[DFT-r2SCAN] Zn₂AuInO₄ (space group R3̄m), (112̄3) face: surface energy per unit area = 1.16 J m-2
[DFT-r2SCAN] V₂Co₃RhGa₂ (space group Pn3̄m), (221) face: surface energy per unit area = 2.49 J m-2
[DFT-r2SCAN] PtCrO₄ (space group I4₁md), (310) face: surface energy per unit area = 1.56 J m-2
[DFT-r2SCAN] BaV₄O₆ (space group P4/mmm), (001) face (remark: perhaps lowered by a distortion): surface energy per unit area = 2.40 J m-2
[DFT-r2SCAN] LiSi₂N₃ (space group Cc), (110) face: surface energy per unit area = 2.35 J m-2
[DFT-r2SCAN] ZnV₃O₄ (space group Pm3̄m), (201) face: surface energy per unit area = 1.54 J m-2
[r2SCAN+rVV10] BiRu₃O₉ (space group P3c1), (112̄0) face: surface energy per unit area = 1.20 J m-2
[r2SCAN+rVV10] VAs (space group P6₃/mmc), (110) face: surface energy per unit area = 1.69 J m-2
[DFT-r2SCAN] delta-NbN, (311) face (remark: perhaps lowered by a distortion): surface energy per unit area = 1.77 J m-2
[DFT-PBEsol] MnGe (space group P2₁3), (201) face: surface energy per unit area = 1.68 J m-2
[r2SCAN+rVV10] In₂Sb₂S (space group R3̄m), (112̄0) face (remark: perhaps lowered by a distortion): surface energy per unit area = 0.25 J m-2
[DFT-r2SCAN] Ti₂NbV (space group Imm2), (001) face: surface energy per unit area = 2.10 J m-2